Y3GaO6 (R3) by HSE06 (remark: doubtful: it includes the strain energy of another functional's geometry) => energy of mixing from Ga2O3 and Y2O3 in the R-3c structure 58.46 meV/atom